Calculated properties

Sr2IrPtN (P4/mmm)
functional: r2SCAN
ħω_p (intraband, unscreened): 4.18 eV
lowest principal unscreened plasma frequency: 0.95 eV
lowest plasmon energy: 9.35 eV
negative of the ratio of the real to the imaginary part of the permittivity at 633 nm: 0.12
solar absorptance of an opaque sample: 45 %
luminous transmittance of a 10 nm thick film: 37 %

Ba3Sc2Bi4 (C2/m)
functional: r²SCAN+rVV10
cell volume per atom: 38.8 Å3/atom

yttrium fluoroselenide (P4/nmm)
functional: r2SCAN
calculated E_g: 1.48 eV

FeBrCl (Cmc21)
functional: r²SCAN+U+rVV10
calculated E_g: 2.60 eV

BaAg2GeSe2S2 (C2)
functional: r²SCAN+rVV10
cell volume per atom: 24.9 Å3/atom

Ti2TaMo (F-43m)
functional: r2SCAN
abs. cross section per particle volume (small sphere in water, 400–700 nm): 14 μm²/μm³
abs. cross section per particle volume (small sphere in water, 700–1350 nm): 5.6 μm²/μm³

Mn5C2 (C2/c)
functional: r2SCAN
ε_2^inter(3 eV): 15
ε_2^inter(5 eV): 9.3

NiGeP3 (Cc)
functional: r2SCAN
ρλ figure of merit along the worst transport axis: 28.8 ×10⁻¹⁶ Ω m²

C9H12N4S (P-1)
functional: r²SCAN+rVV10
electron band mass: 46.00 m_0

Ca3Au5Zn6 (Pmmn)
functional: r2SCAN
Fermi-level density of states g(E_F) in the presence of SOC: 0.37 per eV per atom

Mg2VBr6 (P-31m)
functional: r²SCAN+U+rVV10
hole effective mass m_h* in the (001) plane: 8.6 m_0
hole mass parallel to the c-axis: 35 m_0

C16H12Cl4CuN2O5 (P-1)
functional: r²SCAN+rVV10
nearest-neighbour Cu–O distance: 1.95 angstrom

Co5Ir4 (I4/mmm)
functional: r2SCAN
DOS at E_F: 1.08 per eV per atom

Ti2Pt2InBi (I-42d)
functional: r2SCAN
hull distance: 0.0 meV/atom
E_coh per atom: 4.96 eV/atom
density ρ: 10.93 g/cm3
formation energy with SOC: -0.699 eV/atom

Ca3Te2Se (P-3m1)
functional: r²SCAN+rVV10
nearest-neighbour Ca–Se distance: 3.02 angstrom
nearest-neighbour Ca–Te distance: 3.14 angstrom

Ca2Cu2Sn3 (C2/m)
functional: r2SCAN
abs. cross section per particle volume (small sphere in water, 400–700 nm): 17 μm²/μm³
abs. cross section per particle volume (small sphere in water, 700–1350 nm): 5.4 μm²/μm³

CaNiAs (P-6m2)
functional: r2SCAN
ρλ figure of merit along the worst transport axis: 31.0 ×10⁻¹⁶ Ω m²

RhAl2 (I4/mmm)
functional: r2SCAN
cell volume per atom: 14.0 Å3/atom

lanthanum manganite (P6_3/mmc)
functional: r²SCAN+U
per-atom electron population of the occupied La(5d) states: 1.1
band center ε_5d − E_F of occupied La states: -3.40 eV
per-atom electron population of the occupied La(4f) states: 0.2
band center ε_4f − E_F of occupied La states: -2.21 eV
per-atom electron population of the occupied Mn(3d) states: 4.9
band center ε_3d − E_F of occupied Mn states: -3.69 eV

Mg2InTaO6 (R3)
functional: r²SCAN shifted to the HSE06 gap
n(E ⊥ c) at 589 nm: 1.98
refractive index for 589 nm light polarised parallel to the c-axis: 1.94

CaSb3 (P-1)
functional: r²SCAN+rVV10
remark: metallic, and in good metals electrons carry most of the heat
bulk/shear modulus ratio: 1.58
longitudinal wave velocity: 3.48 km/s
shear-wave speed c_s: 2.04 km/s
average acoustic velocity: 2.26 km/s
T_D: 217 K
minimum lattice thermal conductivity: 0.44 W/m·K

ZrNiGe2 (P4/nmm)
functional: r2SCAN
per-atom electron population of the occupied Zr(4d) states: 3.2
band center ε_4d − E_F of occupied Zr states: -2.40 eV
per-atom electron population of the occupied Ni(3d) states: 8.8
band center ε_3d − E_F of occupied Ni states: -2.40 eV
per-atom electron population of the occupied Ge(4s) states: 1.4
band center ε_4s − E_F of occupied Ge states: -8.88 eV

Ti2Pt9Au (P4/mmm)
functional: r2SCAN
abs. cross section per particle volume (small sphere in water, 400–700 nm): 8.3 μm²/μm³
abs. cross section per particle volume (small sphere in water, 700–1350 nm): 2.8 μm²/μm³

KLiAg2Cl6 (P1)
functional: r²SCAN+rVV10
average Bader charge of K: 0.88 e
average Bader charge of Li: 0.92 e
average Bader charge of Ag: 0.82 e
average Bader charge of Cl: -0.57 e

Cu8ZnIn2 (Immm)
functional: r2SCAN
absolute value of the nuclear quadrupole coupling constant of indium: 160 MHz
frequency of the uppermost In NQR line: 25.4 MHz

columbite nickel niobate
functional: r²SCAN+U shifted to the HSE06 gap
refractive index n_a at 589 nm: 2.37
refractive index n_b at 589 nm: 2.28
refractive index for 589 nm light polarised parallel to the c-axis: 2.39

TiMn2Pt3 (Cmmm)
functional: r2SCAN
EFG tensor eigenvalue V_zz for Ti: 0.25 ×10²¹ V/m²
electric field gradient asymmetry η at the titanium nucleus: 0.16
absolute value of the nuclear quadrupole coupling constant of titanium: 1.51 MHz
frequency of the uppermost Ti NQR line: 0.322 MHz

YbBi2S4 (Pnma)
functional: r2SCAN
m_h* (∥ b): 36 m_0

Sc4Ni2Cu (R-3m)
functional: r2SCAN
cell volume per atom: 17.8 Å3/atom

VRh (Cmmm)
functional: r2SCAN
EFG tensor eigenvalue V_zz for V: -3.00 ×10²¹ V/m²
electric field gradient asymmetry η at the vanadium nucleus: 0.26
absolute value of the nuclear quadrupole coupling constant of vanadium: 3.78 MHz
frequency of the uppermost V NQR line: 0.804 MHz
EFG tensor eigenvalue V_zz for Rh: 0.75 ×10²¹ V/m²
electric field gradient asymmetry η at the rhodium nucleus: 0.62

LaAu (Pnma)
functional: r2SCAN
remark: metallic, and in good metals electrons carry most of the heat
bulk/shear modulus ratio: 3.90
longitudinal wave velocity: 3.08 km/s
shear-wave speed c_s: 1.35 km/s
average acoustic velocity: 1.52 km/s
T_D: 150 K
minimum lattice thermal conductivity: 0.35 W/m·K

Ba2MgAlTe5 (Cmc21)
functional: r²SCAN+rVV10
per-atom electron population of the occupied Ba(5p) states: 6.0
band center ε_5p − E_F of occupied Ba states: -12.63 eV
per-atom electron population of the occupied Al(3p) states: 1.9
per-atom electron population of the occupied Te(5s) states: 1.8
band center ε_5s − E_F of occupied Te states: -10.04 eV
per-atom electron population of the occupied Te(5p) states: 5.0